| crystal | symmetry | theory | result |
|---|---|---|---|
| Sr2CuTaS5 | Cmc21 | r2SCAN | magnitude of the Ta quadrupole coupling constant 2572 MHz; highest zero-field quadrupole resonance frequency of the Ta nuclei 551 MHz |
| IrCdNa$_{2}$F$_{8}$ | Cmmm | HSE06 | computed E$_{g}$ 2.21 eV |